Simulation summary

crystal & space group & method & atomic volume [Å³/atom] \\
\hline
Li11Sm2Ir3 & P4/mmm & DFT (r2SCAN) & 20 \\